{"compound": "orthorhombic Ba3SnS", "space_group": "Pnma, orthorhombic", "method": "a learned potential", "energy difference E_alt − E_crystal for the most stable alternative structure found by a search (both relaxed solely with a machine-learning potential) [meV/atom]": 44}
{"compound": "cubic Nb6HgIn", "space_group": "Pm-3, cubic", "method": "a learned potential", "energy difference E_alt − E_crystal for the most stable alternative structure found by a search (both relaxed solely with a machine-learning potential) [meV/atom]": -45}